Calculated properties

zircon-type HfSiO4, Ti atom occupying a Hf lattice site neighboring the Hf vacancy, charge -1, spin 1/2, about C1 symmetry, nucleus: O with 1 Si at 1.58 Å and 1 Hf at 2.00 Å, 2.9 Å from the atom with the most spin | r2SCAN on HSE06 geometries (remark: this charge is never the stable one; in a test radical the isotropic part was over 25% off the all-electron value) | isotropic hyperfine interaction with the oxygen-17 nucleus: -7.88 MHz | anisotropic part b of the ¹⁷O hyperfine interaction (A∥ = a_iso + 2b): -8.88 MHz
monoclinic HfO2 (P21/c), Nb on Hf's site next to Sc on Hf's site, charge +1, spin 1/2, about C1 symmetry, nucleus: O with 3 Hf at 2.05 to 2.20 Å, 2.61 Å from the atom with the most spin | r2SCAN on HSE06 geometries (remark: in a test radical the isotropic part was over 25% off the all-electron value) | isotropic hyperfine interaction with the oxygen-17 nucleus: -20.3 MHz | anisotropic part b of the ¹⁷O hyperfine interaction (A∥ = a_iso + 2b): -16.9 MHz